DFT results

bixbyite Y₂O₃, nitrogen–aluminum defect pair (N_O–Al_Y), charge 0, spin 1/2, on the Y site with 6 O at a mean 2.28 Å, about C1 symmetry, nucleus: Al with 3 O at 1.84 to 1.88 Å and 1 N at 1.95 Å, part of the defect, 1.95 Å from the atom with the most spin by DD-PBE0 on HSE06 geometries (remark: the isotropic part lacks core polarization) => ²⁷Al isotropic hyperfine coupling constant -35.6 MHz, b(²⁷Al) = (A∥ − A_iso)/2 -0.69 MHz
α-Al₂O₃ (R-3c), aluminum-site niobium, charge +1, spin 1/2, about C1 symmetry, nucleus: Al with 6 O at 1.84 to 1.99 Å, 3.54 Å from the atom with the most spin by HSE06 (remark: the isotropic part lacks core polarization) => ²⁷Al isotropic hyperfine coupling constant 19.4 MHz, b(²⁷Al) = (A∥ − A_iso)/2 1.54 MHz